Calculated properties

## Ti (P63/mmc), kink in the close-packed steps (A and B in turn) on the (0001) surface, unreconstructed, from the vicinal (-1 3 -2 18) surface with kinks 7.2 Å apart and terraces 9.0 Å wide, mean of the A and B steps
LDA on rescaled PBEsol geometries results
remark: the same calculation in r2SCAN+rVV10 missed its lab check; not converged with the slab's thickness or the k-mesh
kink formation energy: 118 meV
mean distance between thermal kinks (estimated at 25 °C for independent kinks): 15 nm
mean distance between thermal kinks (estimated at 200 °C for independent kinks): 2.9 nm
mean distance between thermal kinks (estimated at 400 °C for independent kinks): 1.4 nm

## Cu (Fm-3m), kink in the step along [1-10] on the (110) surface, unreconstructed, from the vicinal (10 11 -2) surface with kinks 10.1 Å apart and terraces 9.4 Å wide
RPBE on rescaled PBEsol geometries results
remark: the same calculation in r2SCAN+rVV10 missed its lab check; not converged with the slab's thickness or the k-mesh
kink formation energy: 138 meV
mean distance between thermal kinks (estimated at 25 °C for independent kinks): 27 nm
mean distance between thermal kinks (estimated at 200 °C for independent kinks): 4.0 nm
mean distance between thermal kinks (estimated at 400 °C for independent kinks): 1.6 nm